Task: estimate the hybrid DFT (HSE06) result for a defect pair of a substitutional Ti impurity at the Si site and O in an interstitial position (Ti_Si–Oᵢ) in 4H-SiC (4H polytype, charge -1, spin 1/2, on the quasi-cubic site of Si, about Cs symmetry, nucleus: Si with 4 C at 1.84 to 1.92 Å, 2.96 Å from the atom with the most spin) (remark: this charge is never the stable one; sensitive to the k-mesh; rough, as it's sensitive to the k-mesh; the isotropic part lacks core polarization).
Answer: isotropic hyperfine constant a(²⁹Si) 1.85 MHz and anisotropic ²⁹Si hyperfine constant b (A∥ = a + 2b) -2.34 MHz

Q: What does hybrid DFT (HSE06) give for a defect pair of a Bi substitutional and a Zn substitutional (Bi_Si–Zn_Si) in Si-I (charge 0, spin 1/2, about Cs symmetry, nucleus: Si with 3 Si at 2.33 to 2.35 Å and 1 Bi at 2.63 Å, 6.25 Å from the atom with the most spin) (remark: probably depends on the cell's size; the isotropic part lacks core polarization)?
A: The isotropic hyperfine constant a(²⁹Si) is -1.96 MHz and the anisotropic ²⁹Si hyperfine constant b (A∥ = a + 2b) is -3.73 MHz.